First-principles data

When Ca3Cu3Ga6Sn2Si (C2) is calculated with PBEsol (remark: doubtful: the cell and its end members may not have kept one structure), the ΔE_mix vs. Imm2 CaCuGa2Si and Imm2 CaCuGa2Sn is 4.533 meV atom⁻¹.